DFT results

HSE06@PBE predicts that Ge4Si (C2/m) has a computed band gap of 0.91 eV. In experiments on Ge0.8Si0.2 (alloy, Fd-3m), the band gap is 0.86 eV (single crystal).
hybrid DFT (HSE06) predicts that the (010) surface of LuHOSe (P21/m) (7.8 Å film) has a computed band gap of 3.62 eV.
hybrid DFT (HSE06) predicts that a (110) film of TaNiAl2 (about 8 Å thick (on the ordered crystal's own axes), with Ge for the outermost Al) has a computed band gap of 0.00 eV.
DFT (r2SCAN) predicts that Co4Fe4Pd3PtNi4 (C2/m) has a computed band gap of 0.00 eV.
hybrid DFT (HSE06) gives the (110) surface of Ti2NbC (C2/m) (10.3 Å film) a computed band gap of 0.00 eV.
hybrid DFT (HSE06) gives AgCu4 (P4/mmm) a computed band gap of 0.00 eV.
hybrid DFT (HSE06) predicts that the (100) surface of ZrMnPt2 (I4/mmm) (8.0 Å thin film) has a computed band gap of 0.00 eV.
HISS predicts that the (010) surface of Mg3S2Se (Cc) (12.2 Å thin film) has a computed band gap of 4.46 eV.